{"compound": "Rb2CaEuSb2", "space_group": "P-4m2", "system": "at 300 K", "method": "r2SCAN+rVV10", "median mean free path (MFP) of heat-conducting phonons [nm]": 23, "median velocity of the phonons responsible for heat conduction [km s⁻¹]": 1.5, "thermal-conductivity-weighted median phonon lifetime [ps]": 14}